Within rev-vdW-DF2, the band of the antisymmetric N-H stretch of NH2 bonded to Si (the higher in wavenumber of 2 such; one mode per cell) at the reacting site after the step N-H* + SiMe3(NMe2) → N-SiMe3* + HNMe2 on amorphous Si3N4 with 4.3 NH2 and 4.3 NH per nm² (1.2 nm² cell) (remark: one small patch, and a learned potential made the glass; the product may have lower forms) is found to have a mean length of the stretching bonds of 1.022 Å.